Calculated properties

α-quartz SiO2(10-10) with 7.6 vicinal silanols per nm², band of the O-H stretch of weakly hydrogen-bonded OH bonded to Si (5 modes per cell), supercell cross-section 1.3 nm²; r2SCAN+rVV10; d_avg of the bonds involved in the stretching mode: 0.971 angstrom; Cartesian spring constant between the bonded atoms along the internuclear axis: 45.6 eV/Å²; H···O H-bond distance: 2.20 angstrom
an interstitial N2 molecule in amorphous InGaZnO4 (cooled at 3 K/ps), at a site beside a void where it rests at charge 0 as an N2 molecule, with N bonded to no metal, and N bonded to no metal, Fermi level at the conduction band minimum, against N2 gas; HISS (remark: a learned potential made the glass; not checked against measurements; without dispersion; one site in one model; includes a lasting rearrangement of the glass); formation energy at charge 0: 1.04 eV
bare Ru(0001), band of the antisymmetric Mo-F stretch of F bonded to Mo and Ru (one mode per cell) at the reacting site after the step MoF6 → MoF5* + F*, 1.0 nm² cell; rev-vdW-DF2 (remark: not checked against measurements; the product may have lower forms); infrared band strength per cell for out-of-plane polarisation: 0.0 km/mol